Calculated properties

Crystal & Symmetry & System & Theory & Remark & Result \\
\hline
beryllium zinc selenide Be$_2$ZnSe$_3$ & Cc, No. 9 & (010) surface plane, 16.9 Å thick layer & LDA & doubtful: it includes the strain energy of another functional's geometry & γ$_{surf}$ 0.74 J/m2 \\
Sn$_5$SiN$_8$ & Pm, No. 6 & - & r2SCAN & doubtful & hole effective mass m$_h$* harmonically averaged over directions 1.697 m₀ \\
Y-Pt-Zn-Al compound Y$_4$PtZn$_2$Al & R$\bar{3}$m, No. 166 & (11$\bar{2}$0) surface plane, 9.9 Å thick layer & r2SCAN & - & work function Φ 3.40 eV \\
Mg-Au-In compound MgAuIn & F$\bar{4}$3m, No. 216 & (110) surface plane, 6.8 Å thick layer & r2SCAN+SOC & - & theoretical bandgap 0.00 eV \\